Simulation summary

compound; space group; system; functional; remark; result
In3Ti2Hf3; Immm, no. 71; -; HSE06; -; average DOS within approximately ±0.2 eV of the Fermi level 0.530 states/eV per atom
TiIr3Ga2; P4/mmm; at 5 GPa; r2SCAN; -; "average DOS within approximately ±0.2 eV of the Fermi level 0.319 states/eV per atom; VRH shear modulus G 105.3 GPa; Hill-averaged Young's modulus 279.7 GPa; stiffness matrix element C13 218.8 GPa; stiffness matrix element C33 368.2 GPa; stiffness matrix element C44 107.4 GPa"
GaZnMn4N2; P-6m2, no. 187; -; HSE06; -; "average DOS within approximately ±0.2 eV of the Fermi level 0.240 states/eV per atom; spin polarization around the Fermi energy 45.82 %; largest on-site spin moment 4.059 μ_B"
Ir7Mo; P-6m2, no. 187; -; AM05; -; average DOS within approximately ±0.2 eV of the Fermi level 0.964 states/eV per atom
RuZrTi2N4; P-6m2, no. 187; at 6 GPa; r2SCAN; -; average DOS within approximately ±0.2 eV of the Fermi level 0.701 states/eV per atom
NdSb2O4Cl; P4/mmm, no. 123; -; PBEsol+SOC; doubtful: the average over energy may be far from the value at the Fermi level itself, and can even change the other way; average DOS within approximately ±0.2 eV of the Fermi level 0.690 states/eV per atom
NbS2; R-3m; -2% uniaxial strain along [11-20]; r2SCAN+D3(BJ); -; "average DOS within approximately ±0.2 eV of the Fermi level 0.575 states/eV per atom; mean Fermi speed 4.590 10⁵ m/s; elastic strain energy 3.499 meV/atom; uniaxial tensile stress (negative in compression) -2.966 GPa"
PbTe; Pm-3m; at 1.5 GPa; BEEF-vdW; -; "average DOS within approximately ±0.2 eV of the Fermi level 0.610 states/eV per atom; mean Fermi speed 5.742 10⁵ m/s"